DFT results

We ran TM on a neutral O interstitial in HfRh6Ga (space group P4/mmm) (32-atom cell) and found that its electronic DOS in a window of about ±0.4 eV centered on the Fermi energy is 0.767 states/eV per atom.
We ran PBEsol on Sn3Ge5 (space group Pmm2) and found that its electronic DOS in a window of about ±0.4 eV centered on the Fermi energy is 0.100 states/eV per atom.
We ran HSE06 on an In_Si center (next to 3 Co and 1 Ni) in NiCoTaSi3 (space group R3m) (site fraction 1/12) and found that its electronic DOS in a window of about ±0.4 eV centered on the Fermi energy is 0.137 states/eV per atom.
We ran r2SCAN on InCo2U2 (space group P4/mbm) and found that its electronic DOS in a window of about ±0.4 eV centered on the Fermi energy is 1.897 states/eV per atom.
We ran r2SCAN+D3(BJ) on Zn substituting for In (next to 1 In and 11 Pd) in Pd13In3 (space group Amm2) (1 in 6) and found that its electronic DOS in a window of about ±0.4 eV centered on the Fermi energy is 0.786 states/eV per atom.
We ran MS-B86bl on a Hf_Zr center in CoRhZr4 (space group I422) (site fraction 1/16) and found that its electronic DOS in a window of about ±0.4 eV centered on the Fermi energy is 1.154 states/eV per atom.
We ran PBEsol on Mo3W4Nb2 (space group P-3m1) and found that its electronic DOS in a window of about ±0.4 eV centered on the Fermi energy is 0.481 states/eV per atom.
We ran r2SCAN+rVV10+SOC on IrV7 (space group I4/mmm) and found that its electronic DOS in a window of about ±0.4 eV centered on the Fermi energy is 0.961 states/eV per atom.
When Ir2VNb (space group P4/mmm) is calculated with r2SCAN, the electronic DOS in a window of about ±0.4 eV centered on the Fermi energy is 0.945 states/eV per atom and the energy relative to the composition-weighted average of NbIr and VIr in their P4/mmm forms is 14.96 meV per atom.
We ran HSE06 on a neutral Bi-on-Ca antisite (site 2 of 2) in Ca8BiSb5 (space group I-4) (28-atom cell) and found that its electronic DOS in a window of about ±0.4 eV centered on the Fermi energy is 0.475 states/eV per atom.
We ran HSE12 on an Y_Ba center in Ca5Ba4 (space group I4/mmm) (site fraction 1/12) and found that its electronic DOS in a window of about ±0.4 eV centered on the Fermi energy is 1.099 states/eV per atom.
When a neutral v_Nb center in FeRu2Nb (space group P4/mmm) (32-atom simulation cell) is calculated with r2SCAN, the electronic DOS in a window of about ±0.4 eV centered on the Fermi energy is 0.472 states/eV per atom, the near-E_F spin polarization is 10.64 %, the net magnetic moment of the simulation cell (spin only) is 35.92 Bohr magnetons and the maximum site-projected spin moment is 3.459 Bohr magnetons.
When a La_Sc center (next to 8 Al) in Al3AgSc4 (space group Pmmm) (site fraction 1/16) is calculated with r2SCAN, the electronic DOS in a window of about ±0.4 eV centered on the Fermi energy is 0.634 states/eV per atom.
We ran LDA on Al3Cu2Ti (space group Pm) and found that its electronic DOS in a window of about ±0.4 eV centered on the Fermi energy is 0.421 states/eV per atom.
We ran PBEsol on a neutral Al vacancy in W5AlN6 (space group P3m1) (48-atom cell) and found that its electronic DOS in a window of about ±0.4 eV centered on the Fermi energy is 0.542 states/eV per atom.
When Mn substituting for Al in FeAl (space group Pm-3m) (1 in 16) is calculated with PBEsol, the electronic DOS in a window of about ±0.4 eV centered on the Fermi energy is 1.175 states/eV per atom, the near-E_F spin polarization is -44.82 %, the net magnetic moment of the simulation cell (spin only) is 12.12 Bohr magnetons and the maximum site-projected spin moment is 1.907 Bohr magnetons.
When NbMoAlC (space group P63mc) is calculated with r2SCAN, the electronic DOS in a window of about ±0.4 eV centered on the Fermi energy is 0.433 states/eV per atom.
When a Zn_Cu center (site 3 of 3) in CuCo3 (space group P3m1) (16.7% Zn-doped) is calculated with BEEF-vdW, the electronic DOS in a window of about ±0.4 eV centered on the Fermi energy is 0.876 states/eV per atom, the near-E_F spin polarization is -61.80 %, the net magnetic moment of the simulation cell (spin only) is 28.62 Bohr magnetons and the maximum site-projected spin moment is 1.648 Bohr magnetons.
We ran PBEsol on a Na_Hf center in Bi4Zr3Hf (space group Pmmn) (site fraction 1/4) and found that its electronic DOS in a window of about ±0.4 eV centered on the Fermi energy is 0.588 states/eV per atom.
When substitutional vanadium on the W site in WSi4C5 (space group R3m) (site fraction 1/4) is calculated with PBEsol, the electronic DOS in a window of about ±0.4 eV centered on the Fermi energy is 0.230 states/eV per atom.
When a Pb_Si center in CuYSi (space group P4/nmm) (site fraction 1/8) is calculated with r2SCAN, the electronic DOS in a window of about ±0.4 eV centered on the Fermi energy is 0.330 states/eV per atom.
We ran MS-PBEl on Hf3Si (space group I-4) and found that its electronic DOS in a window of about ±0.4 eV centered on the Fermi energy is 0.864 states/eV per atom.
When a Br_Te center in Sc2AsTe (space group R-3m) (site fraction 1/7) is calculated with r2SCAN, the electronic DOS in a window of about ±0.4 eV centered on the Fermi energy is 0.473 states/eV per atom.
We ran PBEsol on Au4Ni3 (space group I4/mmm) and found that its electronic DOS in a window of about ±0.4 eV centered on the Fermi energy is 1.157 states/eV per atom, its near-E_F spin polarization is -26.76 % and its maximum site-projected spin moment is 0.505 Bohr magnetons.
We ran HSE06 on a Sb_Si center in Au2YSi2 (space group I4/mmm) (site fraction 1/10) and found that its electronic DOS in a window of about ±0.4 eV centered on the Fermi energy is 0.180 states/eV per atom.
When a neutral v_Si center in Ir2Mg2Si (space group P4/mbm) (40-atom simulation cell) is calculated with LDA, the electronic DOS in a window of about ±0.4 eV centered on the Fermi energy is 0.325 states/eV per atom.
We ran HSE12s on a Zn_Ga center in Ga2InCa5 (space group I4/mcm) (25% Zn-doped) and found that its electronic DOS in a window of about ±0.4 eV centered on the Fermi energy is 0.631 states/eV per atom.
We ran SCAN on a neutral B vacancy in AlB2-type NbB2 (space group P6/mmm) (24-atom cell) and found that its electronic DOS in a window of about ±0.4 eV centered on the Fermi energy is 0.277 states/eV per atom.
When a neutral Fe-on-Ni antisite (site 5 of 5) in Fe3PtNi8 (space group P2/m) (24-atom cell) is calculated with PBEsol, the electronic DOS in a window of about ±0.4 eV centered on the Fermi energy is 0.861 states/eV per atom, the near-E_F spin polarization is -52.39 %, the net magnetic moment of the simulation cell (spin only) is 29.79 Bohr magnetons and the maximum site-projected spin moment is 2.889 Bohr magnetons.
We ran PBEsol+U on an Al_Sn center in Sn2MnSbO8 (space group Cmmm) (site fraction 1/4) and found that its electronic DOS in a window of about ±0.4 eV centered on the Fermi energy is 0.036 states/eV per atom, its near-E_F spin polarization is 97.82 %, its net magnetic moment of the simulation cell (spin only) is 7 Bohr magnetons and its maximum site-projected spin moment is 3.831 Bohr magnetons.
When CuY2O4 (space group Cmce) is calculated with rev-vdW-DF2, the electronic DOS in a window of about ±0.4 eV centered on the Fermi energy is 0.139 states/eV per atom.
When an Y_Ba center in Rh3BaGe2 (space group P6/mmm) (site fraction 1/6) is calculated with HISS, the electronic DOS in a window of about ±0.4 eV centered on the Fermi energy is 0.243 states/eV per atom.